Simulation summary

Q: What does hybrid DFT (HSE06) give for a (100) slab of Hf2Al [I4/mcm] (slab thickness = 13.5 Å) (remark: doubtful: it includes the strain energy of another functional's geometry)?
A: The E_surf is 2.2 J m⁻².

Task: estimate the PET-OMAD-S (machine-learned potential) result for a (110) slab of AgIn4 [I4/m] (slab thickness = 19.5 Å) (remark: doubtful: the cells may differ in a second way, such as a distortion that only some of them made, so their differences needn't come from the stated change).
Answer: E_surf 0.5 J m⁻²

Task: estimate the DFT (PBEsol) result for HfTiCu2Ge4 [P4mm].
Answer: electronic density of states near the Fermi level (within about 0.4 eV) 0.406 states/eV per atom

Task: estimate the SevenNet-0 (machine-learned potential) result for a neutral H vacancy in hexagonal LaH3O3 (28-atom cell, chemical potentials of the pure elements).
Answer: ΔE_f 2.3 eV

Q: What does PET-OMat-S (machine-learned potential) give for La2AgSn2 [P4/mbm]?
A: The V/N is 29 Å^3/atom.

Q: What does hybrid DFT (HSE06) give for a (110) slab of K2Li2SnTe4 [Fmm2] (slab thickness = 4.3 Å)?
A: The ionization potential (IP) is 5.8 eV.

Task: estimate the HSEsol result for a 2D sheet of MnS2.
Answer: ionization potential (IP) 6.0 eV

Task: estimate the DFT (PBEsol) result for a neutral Ru vacancy in Mo5RuPtAl [Pmm2] (32-atom cell, chemical potentials of the pure elements).
Answer: ΔE_f 2.7 eV